Calculated properties

Crystal & Space group & Case & Functional & Remark & Result \\
\hline
WCuAl & P3112 & (0001) surface, 4.2 Å film & DFT-r2SCAN & - & density of states within about 0.2 eV of the Fermi level 0.947 states/eV per atom \\
full-Heusler HfNi2Sn & - & (1 1 0) slab, 6.6 Å film & r²SCAN+rVV10 & - & density of states within about 0.2 eV of the Fermi level 0.722 states/eV per atom \\
Sc3Pt2Ga3 & - & (10-10) film, about 12 Å thick (on the ordered crystal's own axes), with Ir for the outermost Pt & HISS & - & density of states within about 0.2 eV of the Fermi level 0.427 states/eV per atom \\
Nb2MoTe6 & C2/m & sheet, 1 layer & r²SCAN+D3(BJ) & - & density of states within about 0.2 eV of the Fermi level 0.307 states/eV per atom \\
Rh3Sn4 & C2/m & (1 0 0) slab, 18.8 Å film & DFT-PBEsol & - & density of states within about 0.2 eV of the Fermi level 0.476 states/eV per atom \\
Ca3Mg3In2Ga & - & (10-10) film, about 14 Å thick (on the ordered crystal's own axes), with Li for the outermost Ca & WC & doubtful & density of states within about 0.2 eV of the Fermi level 0.481 states/eV per atom \\
NbCo3 & Pmmn & (001) surface, 9.0 Å film & DFT-r2SCAN & - & density of states within about 0.2 eV of the Fermi level 0.968 states/eV per atom; spin polarisation near the Fermi level -53.71 %; largest spin moment on one atom 1.704 μB \\
Ti4CuGaN2 & P-6m2 & (11-20) slab, 4.4 Å film & DFT-r2SCAN & - & density of states within about 0.2 eV of the Fermi level 0.801 states/eV per atom \\
PrNiGe2 & Cmcm & - & DFT-r2SCAN & doubtful & density of states within about 0.2 eV of the Fermi level 0.708 states/eV per atom \\
Fe3Al4 & I4/mmm & (100) surface, 7.4 Å film & HISS & doubtful: the cells may be in different spin or electronic states, so their differences needn't come from the stated change & density of states within about 0.2 eV of the Fermi level 0.230 states/eV per atom; spin polarisation near the Fermi level 40.11 %; largest spin moment on one atom 3.172 μB \\
CoAuSn4 & P4/mmm & - & DFT-HSE06 & - & density of states within about 0.2 eV of the Fermi level 0.376 states/eV per atom \\
CoPt2Ni3 & P3m1 & (11-20) slab, 3.9 Å film & DFT-HSE06 & - & density of states within about 0.2 eV of the Fermi level 0.256 states/eV per atom; spin polarisation near the Fermi level 16.15 %; largest spin moment on one atom 2.272 μB \\
RhMnSe4 & P2/m & - & MS0 & - & density of states within about 0.2 eV of the Fermi level 0.415 states/eV per atom; spin polarisation near the Fermi level 7.76 %; largest spin moment on one atom 3.165 μB \\
CeOs2Si2 & I4/mmm & - & DFT-r2SCAN & - & density of states within about 0.2 eV of the Fermi level 0.993 states/eV per atom \\
Nb5W2 & I4/mmm & (1 0 0) slab, 8.0 Å film & HISS & - & density of states within about 0.2 eV of the Fermi level 0.657 states/eV per atom \\
Mg8Ag2In & Imm2 & (0 1 0) slab, 21.3 Å film & r²SCAN+D3(BJ) & - & density of states within about 0.2 eV of the Fermi level 0.337 states/eV per atom \\